PBE gives a Zr(Ta) center in intermetallic TaWMo2 (P2/m, No. 10) (12.5% Zr) a density of states within about 0.4 eV of the Fermi level of 0.483 states/eV per atom.
r2SCAN predicts that Ga3NPAs (P3m1, No. 156) has a density of states within about 0.4 eV of the Fermi level of 0.069 states/eV per atom.
revPBE predicts that intermetallic LaIn2Ga4 (Cmm2, No. 35) (remark: doubtful) has a density of states within about 0.4 eV of the Fermi level of 0.231 states/eV per atom.
LDA predicts that Ti3Cr3C2N4 (P3m1) (remark: doubtful) has a density of states within about 0.4 eV of the Fermi level of 0.701 states/eV per atom, a spin polarisation near the Fermi level of 20.21 % and a largest spin moment on one atom of 1.625 μB.
PBEsol predicts that a Pd(Ni) center (site 2 of 3) in intermetallic Co3Pt2Ni3 (Pmmm, No. 47) (16.7% Pd) has a density of states within about 0.4 eV of the Fermi level of 1.218 states/eV per atom, a spin polarisation near the Fermi level of -59.69 %, a net spin moment of the cell of 16.67 μB and a largest spin moment on one atom of 1.879 μB.
PBE+D3 predicts that Ca4In2N (calcium indium nitride) (I4_1/amd, No. 141) has a density of states within about 0.4 eV of the Fermi level of 0.304 states/eV per atom.
r2SCAN+rVV10 gives In substituting for Si (site 2 of 2) in PtNiSi2 (Pmn21) (25% In) a density of states within about 0.4 eV of the Fermi level of 0.351 states/eV per atom.
rSCAN gives a Pt(Ag) center in intermetallic AgCuIn4 (I422, No. 97) (1 in 4) a density of states within about 0.4 eV of the Fermi level of 0.350 states/eV per atom.